La2Ir7Al12 (P-6) was studied in r2SCAN, where its plasma frequency equals 2.54 eV, its rms Fermi velocity equals 4.44 ×10⁵ m/s, its resistivity times mean free path equals 39.9 ×10⁻¹⁶ Ω m², its lowest plasma frequency equals 0.94 eV, its highest plasma frequency equals 4.20 eV and its resistivity times mean free path along best axis equals 15.6 ×10⁻¹⁶ Ω m².